DFT results

r²SCAN+D3(BJ) gives a two-dimensional (2D) nanosheet of PtTiSe2Te2 (No. 6) (2 ML) an average DOS within approximately ±0.2 eV of the Fermi level of 0.203 states/eV per atom. DFT (PBEsol) predicts that Ag3Zn (Pm-3m) (remark: doubtful) has an average DOS within approximately ±0.2 eV of the Fermi level of 0.266 states/eV per atom. DFT (PBEsol) gives the (1 0 0) surface plane of BiAs (No. 12) (d_slab = 3.6 Å) (remark: doubtful) an average DOS within approximately ±0.2 eV of the Fermi level of 0.088 states/eV per atom. DFT (LDA) gives a two-dimensional (2D) nanosheet of Pb3Si2C3 (No. 156) (1 monolayer) an average DOS within approximately ±0.2 eV of the Fermi level of 0.161 states/eV per atom. r²SCAN+rVV10 predicts that a two-dimensional (2D) nanosheet of GeIn2Te4 (No. 166) (2 ML) has an average DOS within approximately ±0.2 eV of the Fermi level of 0.199 states/eV per atom. DFT (PBEsol) predicts that MoW (No. 74) has an average DOS within approximately ±0.2 eV of the Fermi level of 0.525 states/eV per atom and an average v_F of 7.529 10⁵ m/s. DFT (PBE) gives the (0 0 1) surface plane of Al3Ag (No. 12) (d_slab = 14.4 Å) an average DOS within approximately ±0.2 eV of the Fermi level of 0.344 states/eV per atom. revPBE predicts that TiS (No. 194) has an average DOS within approximately ±0.2 eV of the Fermi level of 0.615 states/eV per atom. RPBE gives a (110) slab of Zn2NiPt (~9 Å thick ({101} of the parent tetragonal lattice), outermost Ni replaced by Cu) (remark: doubtful) an average DOS within approximately ±0.2 eV of the Fermi level of 0.383 states/eV per atom. DFT (PBE) gives the (010) surface of Au3In2Bi (C2/m) (8.1 Å film) an average DOS within approximately ±0.2 eV of the Fermi level of 0.384 states/eV per atom. DFT (PBEsol) predicts that Sn2CGe (R3m) has an average DOS within approximately ±0.2 eV of the Fermi level of 0.193 states/eV per atom and an average v_F of 4.477 10⁵ m/s. DFT (PBE) predicts that the (1 0 0) surface plane of Pb4HgPt (No. 97) (d_slab = 15.1 Å) has an average DOS within approximately ±0.2 eV of the Fermi level of 0.542 states/eV per atom. DFT (PBEsol) predicts that a (0001) slab of Sb (around 7 angstroms thick, outermost antimony swapped out for arsenic) (remark: doubtful) has an average DOS within approximately ±0.2 eV of the Fermi level of 0.192 states/eV per atom. DFT (LDA) predicts that NiCo2Si6 (No. 139) has an average DOS within approximately ±0.2 eV of the Fermi level of 0.259 states/eV per atom. DFT (PBEsol) predicts that the (11-20) surface plane of InTi2C MAX phase (d_slab = 4.7 Å) has an average DOS within approximately ±0.2 eV of the Fermi level of 0.857 states/eV per atom. DFT (PBEsol) predicts that a (101) slab of Mn2BaP2 (around 7 angstroms thick, outermost phosphorus swapped out for antimony) has an average DOS within approximately ±0.2 eV of the Fermi level of 0.797 states/eV per atom, a spin polarization near the Fermi level of -31.83 % and a maximum site-projected spin moment of 2.785 Bohr magnetons. DFT (PBE) gives the (1 1 1) surface plane of delta′-Al3Li (No. 221) (d_slab = 7.0 Å) (remark: doubtful) an average DOS within approximately ±0.2 eV of the Fermi level of 0.443 states/eV per atom. DFT (PBE) predicts that the (11-20) surface plane of TaTiSi2 (No. 166) (d_slab = 5.4 Å) has an average DOS within approximately ±0.2 eV of the Fermi level of 0.924 states/eV per atom. r²SCAN+rVV10 predicts that SnVSe4 (No. 10) has an average DOS within approximately ±0.2 eV of the Fermi level of 0.534 states/eV per atom, a spin polarization near the Fermi level of 61.79 % and a maximum site-projected spin moment of 1.464 Bohr magnetons. DFT (PBEsol) predicts that the (11-20) surface of HfLiGa (P-6m2) (11.0 Å film) has an average DOS within approximately ±0.2 eV of the Fermi level of 0.986 states/eV per atom. DFT (PBEsol) gives rock-salt InN (remark: doubtful) an average DOS within approximately ±0.2 eV of the Fermi level of 0.009 states/eV per atom. DFT (PBE) predicts that the (1 0 0) surface plane of Ga2TiHfAs2 (No. 5) (d_slab = 4.4 Å) (remark: doubtful) has an average DOS within approximately ±0.2 eV of the Fermi level of 0.287 states/eV per atom. DFT (PBE) predicts that the (0 0 1) surface plane of Sn4Pd (No. 68) (d_slab = 9.8 Å) has an average DOS within approximately ±0.2 eV of the Fermi level of 0.642 states/eV per atom. PBE+D3(BJ) gives a two-dimensional (2D) nanosheet of Pt3Se4Te2 (No. 156) (2 ML) (remark: doubtful) an average DOS within approximately ±0.2 eV of the Fermi level of 0.281 states/eV per atom.